Task: estimate the r2SCAN meta-GGA result for Nb3Rh on an amorphous ZrO2 substrate (remark: a learned potential made the glass).
Answer: work function of the parted electrode 3.907 eV and unrelaxed work of separation 3.228 J/m²